| Compound | Symmetry | Case | Theory | Remark | EA [eV] |
|---|---|---|---|---|---|
| ordered MgSe₀.₅Te₀.₅ | I-42d, tetragonal | (110) face, thickness t = 8.8 Å | PBEsol | - | 3.47 |
| ordered Cd₀.₅Hg₀.₅S | R3m, rhombohedral | (11-20) face, thickness t = 6.2 Å | PBEsol | - | 4.42 |
| FeTlBr₄ | Pnna, orthorhombic | (001) face, thickness t = 10.1 Å | HSE06 | not the ground state | 4.78 |
| RbK5As2 | P3m1 | (11-20) surface, 8.7 Å film | HSEsol | - | 2.08 |
| Si₄CGe₃ | I-42m, tetragonal | (100) face, thickness t = 13.1 Å | PBEsol | - | 4.72 |
| Ag₃AsS₄ | Pmn2₁, orthorhombic | (100) face, thickness t = 3.9 Å | MS0 | - | 3.66 |
| PdSrF₆ | R-3m, rhombohedral | (11-20) face, thickness t = 14.5 Å | WC | - | 6.50 |
| AlCdSbS | R3m, rhombohedral | (11-20) face, thickness t = 8.5 Å | PBEsol | - | 3.92 |